Calculated properties

Calculations on a Cd_W center in tetragonal WSi2 (space group No. 139) with r2SCAN (remark: not checked against measurements; may not be converged with the cell's size) yield a Cd impurity formation energy, referenced to bulk Cd and bulk W of 5.07 eV. Calculations on Pca2₁ ZrO2 with Ba on 6.25% and Ta on 12.5% of the cation sites (σ = 0, Zr26Ta4Ba2O64 SQS (one configuration), homogeneous P reversal through Pbcm, O anions traversing the metal planes) with r2SCAN+rVV10 (remark: this method missed its lab check; real films switch at far lower fields) yield a theoretical intrinsic coercivity from the steepest slope of the polarization-reversal path, forward of 12.2 MV/cm and an intrinsic switching field from the maximum slope of the energy path, backward of 14.4 MV/cm. Calculations on a Cl atom (bonded to Mo) of intact adsorbed MoO2Cl2 on uncovered (100) face of Si0.5Ge0.5, reconstructed into asymmetric dimers with primitive (2×2) periodicity (surface concentration Γ = 0.82 nm⁻²) with HSE06 ΔSCF on r2SCAN+rVV10 geometries (remark: not checked against measurements; one random arrangement of the alloy; at best metastable, as a reacted form is lower; less sure, as electrons probably drifted into a level that the hole pulls down) yield an E_B(Cl 2p3/2) − E_B(Cl 2p3/2, Cl bonded to Mo in MoO2Cl2 gas) of -3.21 eV. Calculations on the surface reaction H2(a) → 2 H(a) on iridium (111) precovered with 2.5 Me-amd per square nanometre (1.61 nm² cell, Me-amd: N,N'-dimethylacetamidinate) with r2SCAN+rVV10//rev-vdW-DF2 (remark: the same calculation in rev-vdW-DF2 missed its lab check on clean surfaces' barriers; the saddle is mainly another motion than the bond's breaking; the clean surface's cell may differ in width; the clean surface's value is doubtful) yield a ΔE_a,app (covered − clean), with gas-phase reference states of 0.16 eV. With PBE0-D3(BJ)/SMD//B3LYP-D4, we obtain for the aqueous cleavage of the Zr-N bond of ZrF3-NHZr(OH)3 (a cluster model of the oxidised surface of a nitride of Zr) by H2O2 (keeping its O-O bond) (3 further explicit waters, etchant at 1 mol/L, a path on which the metal first binds the new group) (remark: this method missed its lab check; includes the metal's uptake of water; the metal may hold too few waters; forms with a further bridge, which can be much lower, were left out) a Gibbs free energy of TS3 (Zr-N bond cleavage and H transfer) relative to the separated reactants at 25 °C of -104.3 kJ mol⁻¹. With r2SCAN+rVV10, we obtain for the etch step (*N)2(*NH)Si(OH) + HF(g) → (*N)2(*NH)SiF + H2O(g) (HF replacing OH) on (0001) surface of β-Si3N4 terminated by OH (6.0 nm⁻²) and NH (6.0 nm⁻²) (simulation cell of 1.50 nm²) (remark: the surface is metastable, as it has a lower form) a ZPE correction to the reactant adsorption energy of 0.08 eV and a ZPE(separated products) − ZPE(separated reactants) of 0.00 eV. Calculations on the reaction O-H* + O-Zr(NEtMe)3* → (O)2Zr(NEtMe)2* + HNEtMe (later ligand exchange; following O-H* + Zr(NEtMe)4 → O-Zr(NEtMe)3* + HNEtMe; the grafted Zr is bonded to one O and one OH of the surface) on hydroxylated hexagonal La2O3(0001) surface with 10.0 OH/nm² (A = 1.20 nm² per surface cell) with r2SCAN+rVV10 yield a ZPE correction to the barrier of -0.11 eV and a ZPE contribution to the reaction energy, taken to the separated products of 0.04 eV. With HSE06, we obtain for V_Ge near the SiO2/Ge(001) interface (0.8 Å into the Ge from interface 1, at a site bonded to 2 Ge + 2 O, Fermi level at the VBM of Ge, against Ge) (remark: one site in one model; includes a wider rearrangement of the stack; not converged with the cell's size; not checked against measurements) a formation energy of the +1 charge state of 2.65 eV and a formation energy of the 0 charge state of 2.37 eV. Calculations on Pd5 cluster adsorbed on monolayer MoSe2 (most stable configuration found, no reaction with the surface) with PBEsol (remark: the same calculation in r2SCAN+rVV10 missed its lab check) yield an E_b = [n E_adatom/slab − E_cluster/slab − (n − 1) E_slab]/n of 0.29 eV, a single-atom removal energy, referenced to an isolated adatom on the surface of 0.48 eV, an excess energy per atom relative to the bulk metal of 1.56 eV, a per-atom atomization energy of the supported cluster, to free atoms and the bare surface of 2.88 eV and an energy to split into supported clusters of 3 and 2 atoms of 0.88 eV. With HSE06 ΔSCF on r2SCAN+rVV10 geometries, we obtain for a surface O atom (bonded to H and Al, and to Zr of the adsorbate; 0.2 Å above the adsorbate-free surface's top heavy atom) beside reacted Zr(NMe2)4 (turned into C8H25N4Zr (with H from the slab, on O)) on am-Al2O3 with a surface OH concentration of 7.2 per nm² (surface concentration Γ = 0.45 nm⁻²) (remark: its lab check passed, but had no case like this; one small patch, and a learned potential made the glass; the surface is metastable, as it has a lower form; other products may be lower) an E_B(O 1s) (adsorbate-free surface E_vac = 0, calibrated to one experimental line) of 537.07 eV and an O 1s binding energy shift relative to the substrate peak of 1.08 eV. With one-shot HSE06 on r2SCAN+rVV10 orbitals and geometries, we obtain for anatase TiO2 (101) (bulk I41/amd, free-standing slab, 6 cation layers) (2×1, bare, 1 Mg for Ti and 1 O vacancy per cell (39 Å²), dopants in the cation layer just beneath the outermost one) (remark: not checked against measurements; one-shot gaps come out too wide in this compound; the k-mesh can miss a band edge) an electron affinity (E_vac − E_C), near-dopant face of 3.81 eV, an E_EA at the face opposite the dopant side of 4.19 eV and a calculated VBM–CBM gap (counting any surface states) of 4.15 eV. With harmonic transition-state theory on RPBE//rev-vdW-DF2, we obtain for the reaction Hf(N(CH3)2)Cp(NH)* → Hf(N(CH3)2)(Cp)* + NH* on Hf/N-terminated HfN(100) a log10 k_f(200 °C) in s⁻¹ of -9.4, a log10 k_f(300 °C) in s⁻¹ of -5.5, a log10 k_f(400 °C) in s⁻¹ of -2.7 and a log10 of the reverse rate constant in s⁻¹ at 300 °C, per site at unit coverages of 6.6. Calculations on one Cl atom replacing one O atom in amorphous In-Zn oxide (In:Zn atomic ratio 1:1) (on the site of a host O formerly bound to In (2.10 Å), In (2.14 Å), In (2.17 Å) and In (2.18 Å)) with HSE06 (relaxed in HSE06) (remark: a learned potential made the glass; not checked against measurements; one site in one model) yield a Fermi level, counted upwards from the conduction band minimum, at which the ion takes two electrons and parts into a neutral O vacancy and a distant ion (charge +1) of 0.47 eV. Calculations on the RP-type layered perovskite Ca5Hf4O13 (stress-free, space group Cmc21) with PBEsol (remark: not checked against measurements) yield an ω_min of the optical phonons at Γ (44-atom cell, nonanalytic term excluded) of 55 cm⁻¹ and a frequency of the hardest optical Γ mode in the 44-atom cell with no LO-TO correction of 783 cm⁻¹. With HSE06 on r2SCAN+rVV10 geometries, we obtain for Mg/W-codoped Hf0.5Zr0.5O2 in the antipolar Pbca phase, 6.25 cation% Mg and 6.25 cation% W (zero stress, one Hf14Zr14Mg2W2O64 special quasirandom structure (SQS)) (remark: not checked against measurements) a calculated VBM–CBM gap (counting any defect levels) of 3.99 eV. With CCSD(T)//ωB97X-D3(BJ), we obtain for the gas-phase oxidative addition RhH(CO)3 + SiHCl3 → RhH2(SiCl3)(CO)3 (remark: the same calculation in ωB97M-V missed its lab check on transition metals' reaction enthalpies) a Δ_rH(298 K) of -78.8 kJ mol⁻¹.